Calculated properties

YAG (yttrium aluminum garnet) (Ia3̄d), Al-site Fe (FeAl), Wyckoff position 24d, coordinated by 4 O at an average distance of 1.77 Å / r²SCAN / Q_Bader(Fe), q = +3: 1.88 e / Q_Bader(Fe), q = +2: 1.86 e / Q_Bader(Fe), q = +1: 1.81 e / Q_Bader(Fe), q = 0: 1.73 e / Q_Bader(Fe), q = -1: 1.35 e / Q_Bader(Fe), q = -2: 1.02 e